Formula  Symmetry  Case  Functional  Remark  Result
amorphous InZnO_x (In/Zn = 1/3)  -  O atom (bonded to 1 In and 3 Zn; to 1 In and 4 Zn without the defect; 3.80 Å from the defect) at interstitial H (charge -1; as H on metal; nearest metals Zn at 1.6 Å, Zn at 1.8 Å, In at 2.2 Å, Zn at 2.6 Å and Zn at 3.4 Å)  DFT (r2SCAN)  such values missed their lab check; a learned potential made the glass; usually not the lowest form at this charge; includes a lasting rearrangement of the glass  quadrupole coupling C_Q of ¹⁷O 2.92 MHz; field-gradient asymmetry η 0.52
polar orthorhombic (Pca21) ZrO<sub>2</sub> with La on 6.25% of the cation sites and Nb on 6.25% of the cation sites  -  stress-free, one quasi-random Zr28La2Nb2O64 cell  HSE06 on r²SCAN+rVV10 geometries  not checked against measurements  calculated band gap (counting any defect levels) 4.63 eV
amorphous InGaZnO4  -  O atom (bonded to 1 In, 1 Ga and 2 Zn; 3.23 Å from the defect) at an O vacancy holding one H (charge -1; as H on metal; the missing O was bonded to 1 In, 1 Ga and 1 Zn; nearest metals In at 1.5 Å, Ga at 1.6 Å, Ga at 2.6 Å, Ga at 3.5 Å and Ga at 3.6 Å)  LAK on r²SCAN geometries  such values missed their lab check; a learned potential made the glass; the structure isn't a minimum in HSE06; metals trap two of the electrons, and in HSE06 such forms are almost never as stable as charge +1  quadrupole coupling C_Q of ¹⁷O -2.33 MHz
the gas-phase dissociative ionization e⁻ + InH(NH2) → In(NH2)⁺ + H + 2 e⁻  -  -  PBE0-D3(BJ)//ωB97X-D3(BJ)  not checked against measurements  thermochemical threshold energy at 0 K 8.87 eV
reaction Mo(N(CH3)2)4* + H* → Mo(N(CH3)2)3* + HN(CH3)2* on Si-terminated Mo3Si(110)  -  -  optB88-vdW//rev-vdW-DF2  this method puts whole depositions too far uphill; an adsorbed state has a lower form, perhaps behind a barrier  reaction energy (each species adsorbed separately) -3.35 eV
nitrided SiO<sub>2</sub> film on the polar 4H-SiC surfaces  -  O atom (bonded to 1 H at 1.03 Å, 1 C at 1.57 Å and 1 Si at 1.79 Å; bonded to the added H; 0.7 Å into the amorphous SiO2 from the interface at the C face (000-1) of 4H-SiC) at interstitial H (charge +1; 0.8 Å into the amorphous SiO2 from the interface at the C face (000-1) of 4H-SiC) in a stack  hybrid DFT (HSE06)  one small model of the interface  intrinsic-atomic-orbital (IAO) charge of O (ground state) -0.54 e
polar orthorhombic (Pca21) ZrO<sub>2</sub> with Sc on 6.25% of the cation sites and Nb on 6.25% of the cation sites  -  stress-free, one quasi-random Zr28Sc2Nb2O64 cell, uniform polarization reversal with the polar and spacer layers swapping roles  DFT (PBEsol)  not checked against measurements; another path to the same state is lower  switching barrier 94.6 meV per formula unit
amorphous-phase In<sub>2</sub>O<sub>3</sub>  -  O atom (bonded to 4 In; 2.75 Å from the defect) at interstitial H (charge +1; as a hydroxyl; nearest metals In at 2.5 Å, In at 2.5 Å, In at 2.7 Å, In at 2.8 Å and In at 2.9 Å)  DFT (r2SCAN)  such values missed their lab check; a learned potential made the glass  quadrupole coupling C_Q of ¹⁷O -2.09 MHz; field-gradient asymmetry η 0.73
SiMe4 adsorbed on Si(100)-(2×1), with one F on each dimer atom  -  coverage 0.85 per nm², intact  r²SCAN+rVV10  not checked against measurements  adsorption energy (negative if bound) -0.30 eV
clean β-Si<sub>3</sub>N<sub>4</sub>(0001) surface  -  Hf atom (bonded to 4 N, and to 3 N of the surface) of intact adsorbed Hf(NMe2)4, coverage 0.67 per nm²  r²SCAN ΔSCF on r²SCAN+rVV10 geometries  not checked against measurements; the surface is metastable, as it has a lower form; partly dissociated, with a bond stretched by over 18%; less sure for a transition metal in a compound  initial-state part of the Hf 4f7/2 shift (relative to Hf bonded to 4 N in gaseous Hf(NMe2)4) 3.19 eV
amorphous SiO<sub>2</sub> with 4.1 OH per 100 Å² of surface  -  reaction [C4H9O3P]H* + Hf(OtBu)4 → [C4H9O3P]Hf(OtBu)3* + tBuOH (Hf(OtBu)4 = tetrakis(tert-butoxo)hafnium) at a full inhibitor layer of butylphosphonic acid (bound by BuPO3H2 + OH* → PC4H10O3* + H2O; 3.4 per nm²), less one molecule per cell,, 1.45 nm² cell, gas at 10 Pa  transition-state theory on r²SCAN+rVV10  not checked against measurements; an upper limit; one patch of a glass that a learned potential made; the slab has a lower form; with estimated vibrations  log10 of the reaction probability per collision (250 °C) 0.0
gaseous SiH2FCl  -  name: chlorofluorosilane  B2GP-PLYP-D3(BJ)//ωB97X-D3(BJ)  -  vertical ionization energy 12.03 eV; adiabatic ionization energy 11.56 eV
tetragonal perovskite barium titanium oxide  -  W interstitial (W<sub>i</sub>)  DD-RSH-CAM  the perfect host is probably unstable at 0 K; the guest may have taken a host atom's site; this charge state isn't settled  distance from the W atom to its nearest neighbour, O (charge +6) 1.78 Å; distance from the W atom to its nearest neighbour, O (charge +5) 1.82 Å; distance from the W atom to its nearest neighbour, O (charge +3) 1.84 Å
amorphous GaZnO_x (Ga/Zn = 1/1)  -  Ga atom (bonded to 4 O at 1.81 to 1.86 Å), defect-free, quenched sample 1  r²SCAN with semicore states  such values missed their lab check; a learned potential made the glass  quadrupole coupling C_Q of ⁷¹Ga -9.7 MHz
amorphous In-Zn oxide (In:Zn = 5:1)  -  In atom (bonded to 6 O; 3.76 Å from the defect) at interstitial H (charge -1; as a hydroxyl; nearest metals Zn at 2.1 Å, In at 2.5 Å, In at 2.5 Å, In at 2.6 Å and In at 3.2 Å)  HSE06 on r²SCAN geometries  such values missed their lab check, which had only other elements; a learned potential made the glass; it may ionize in a larger cell; metals trap two of the electrons, and in HSE06 such forms are almost never as stable as charge +1  quadrupole coupling C_Q of ¹¹⁵In -199 MHz
(530) symmetrical tilt grain boundary with a Σ17 misorientation about [001] in face-centred cubic iridium  -  -  DFT (PBEsol)  not checked against measurements  work of separation 4.92 J/m²
charge-compensated W-doped polar orthorhombic Hf<sub>0.5</sub>Zr<sub>0.5</sub>O<sub>2</sub> (Pca2_1) with W on 12.5% and vacancies on 6.25% of the cation sites  -  stress-free, one quasi-random Zr14Hf12W4O64 cell, single domain, axis 1 the long one and 3 along the polarization as counted from fluorite  hybrid DFT (HSE06)  not checked against measurements; the polar phase is strongly distorted; uncertain, as one strain is very soft  piezoelectric constant d31 -33.3 pm/V; piezoelectric constant d32 6.9 pm/V; piezoelectric constant d15 -34.6 pm/V; piezoelectric constant d24 3.2 pm/V
amorphous In-Ga-Zn oxide (In:Ga:Zn = 2:1:2)  -  In atom (bonded to 5 O; to 6 O without the defect; 2.39 Å from the defect) at an O vacancy holding one H (charge +1; as H on metal; the missing O was bonded to 3 In and 1 Zn; nearest metals Zn at 1.8 Å, In at 2.2 Å, In at 2.4 Å, In at 2.6 Å and In at 3.2 Å)  LAK on r²SCAN geometries  such values missed their lab check, which had only other elements; a learned potential made the glass  quadrupole coupling C_Q of ¹¹⁵In 283 MHz
bare rutile TiO2(110)  -  ordered monolayer of the thiol C8H18S (R-SH → RS* + H*, R = octyl, H* on a surface anion)  optB88-vdW on rev-vdW-DF2 geometries  not checked against measurements; sensitive to the slab's thickness; a small difference, which magnifies errors; at one density or more, protons moved, so the layer isn't quite the equation's product  reaction energy per added molecule (on going from 2.61 to 3.49 per nm², negative if favourable) -1.8 eV
the gas-phase reaction Co(CH2CHCH2)(CO)3 → Co(CO)3 + CH2CHCH2  -  -  CCSD(T)//PBE0-D3(BJ)  not checked against measurements; a large T1 diagnostic; the program warned about an electronic state  reaction enthalpy at 298 K 279.3 kJ/mol
wurtzite AlN with Zn on 16.7% of the cation sites and Si on 16.7% of the cation sites  -  (0001) film at 0% biaxial strain, one quasi-random Al32Zn8Si8N48 cell  r²SCAN+rVV10  the same calculation in HSE06 missed its lab check  calculated band gap (counting any defect levels) 3.09 eV
wurtzite ZnO  P63mc  Ru on Zn's site, in its lowest form at each charge  hybrid DFT (HSE06)  not checked against measurements  change in formation energy at a hydrostatic volume change of -1.5% (charge +1, Fermi level at the valence band top) 109 meV; change in formation energy at a hydrostatic volume change of +1.5% (charge +1, Fermi level at the valence band top) -106 meV; change in formation energy at -2% biaxial strain in the (001) plane (charge +1, Fermi level at the valence band top) 172 meV; change in formation energy at +2% biaxial strain in the (001) plane (charge +1, Fermi level at the valence band top) -195 meV; change in formation energy at -1% strain under uniaxial stress along [100] in the most favourable orientation (charge +1, Fermi level at the valence band top) 41 meV; change in formation energy at +1% strain under uniaxial stress along [100] in the most favourable orientation (charge +1, Fermi level at the valence band top) -12 meV
bare Mo(110) slab  -  MoCl5 adsorbed on a full inhibitor layer of benzotriazole (bound by benzotriazole → C6H5N3*; 2.0 per nm²), 1.54 nm² cell, gas at 10 Pa  transition-state theory on optB88-vdW//r²SCAN+rVV10  not checked against measurements; the inhibitors move aside, over an unknown barrier; with estimated vibrations  log10 of the equilibrium fractional coverage by the intact molecule, ignoring reactions (400 °C) 0.0
protonolysis reaction Ga(CH<sub>3</sub>)<sub>3</sub>(g) + H<sub>2</sub>O<sub>2</sub>(g) → Ga(CH<sub>3</sub>)<sub>2</sub>(OOH)(g) + CH<sub>4</sub>(g)  -  -  PW6B95-D3(BJ)//ωB97X-D3(BJ)  the same calculation in ωB97M-V missed its lab check on activation energies  activation enthalpy at 298 K (from separated reactants, singlet path) 34.1 kJ/mol